Ba₂As (space group I4/mmm), (101) surface plane, top layer half a layer of Ba, then As
functional: r2SCAN+rVV10
outward shift δz of outer Ba atoms with respect to mid-slab: 0.83 angstrom

gamma-Ge3N4 (space group Fd-3m), Ge on N's site, in equilibrium with the phases into which the crystal would decompose
functional: r2SCAN with HSE06 band edges
defect formation energy at the valence band maximum (q = +3): 1.30 eV
defect formation energy at the valence band maximum (q = +2): 3.36 eV
defect formation energy at the valence band maximum (q = +1): 5.13 eV
defect formation energy at the valence band maximum (q = 0): 7.23 eV
defect formation energy at the valence band maximum (q = -1): 9.76 eV